Q: What does r²SCAN give for orthorhombic NbMo (space group Imma)?
A: The energy of formation is -0.12 eV per atom.

Q: What does r2SCAN+rVV10 give for monoclinic C11H11NO4 (space group P2_1)?
A: The energy above hull is 179 meV/atom, the cohesive energy is 5.04 eV/atom and the density is 1.49 g/cm³.

Task: estimate the r²SCAN result for rhombohedral Mg2Pd4InSb (space group R-3m).
Answer: colour CIELAB (L*) 68, colour CIELAB (a*) 22, colour CIELAB (b*) 1 and colour CIELAB (C*) 22

Q: What does r²SCAN give for NaLiRhF5 (space group C2/c)?
A: The electron density of states mass is 7.4 m_e, the effective density of conduction states at 300 K is 5e+20 per cm³, the distance to the next conduction band is 0.79 eV, the hole mass is 5.3 m_e, the hole density of states mass is 15 m_e and the effective density of valence states at 300 K is 1.4e+21 per cm³.

Q: What does r2SCAN+U give for VP2O7 (space group C2/c)?
A: The gap slope with pressure is -59.8 meV/GPa, the theoretical gap slope with log volume is 1.70 eV, the theoretical least direct gap slope with log volume is 1.70 eV, the log moment slope with log volume is 0.06 and the hydrostatic bulk modulus is 28.5 GPa.

Task: estimate the r2SCAN+rVV10 result for tetragonal In2Se2S (space group I4_1md).
Answer: hydrostatic bulk modulus 19.6 GPa

Task: estimate the HSE result for tetragonal Ag4SeS (space group P4mm).
Answer: theoretical band gap 1.23 eV

Q: What does r2SCAN+U give for CsCuNiF5 (space group Imma)?
A: The magnetisation is 0.094 T.

Q: What does r²SCAN give for La4Pd3Ga (space group Pmm2)?
A: The permittivity at 633 nm (ε1) is -2.5 and the permittivity at 633 nm (ε2) is 15.

Task: estimate the r²SCAN result for Fe2MnAl (space group P4/mmm).
Answer: mean Bader basin volume (Fe) 13.8 Å³, mean Bader basin volume (Mn) 13.9 Å³ and mean Bader basin volume (Al) 9.0 Å³

Task: estimate the r2SCAN+rVV10 result for Na2TlAg3Br6 (space group C2/m).
Answer: electrons per atom (filled shells, Tl 6s) 1.9, band centre from the valence band top (filled shells, Tl 6s) -4.25 eV, electrons per atom (filled shells, Tl 6p) 1.0, electrons per atom (filled shells, Ag 4d) 9.9, band centre from the valence band top (filled shells, Ag 4d) -2.66 eV and electrons per atom (filled shells, Br 4p) 5.6

Q: What does r²SCAN give for orthorhombic Mg5NiAg6 (space group Immm)?
A: The interband ε2 (3 eV) is 6.1 and the interband ε2 (5 eV) is 2.9.

Task: estimate the r²SCAN result for the 151Eu nuclear gamma resonance (NGR) spectrum of perovskite EuRhO3.
Answer: isomer shift against EuF3 (Eu) -1.1 mm/s

Q: What does r²SCAN give for rhombohedral Cu3PtO6 (space group R3)?
A: The bulk modulus is 204 GPa.

Q: What does r²SCAN give for triclinic Bi2Au5F21 (space group P-1)?
A: The mean Bader basin volume (Bi) is 15.2 Å³, the mean Bader basin volume (Au) is 18.6 Å³ and the mean Bader basin volume (F) is 14.2 Å³.

Task: estimate the r2SCAN+rVV10 result for Ba2SeCl2 (space group P-3m1).
Answer: mean Bader basin volume (Ba) 27.6 Å³, mean Bader basin volume (Se) 44.6 Å³ and mean Bader basin volume (Cl) 32.6 Å³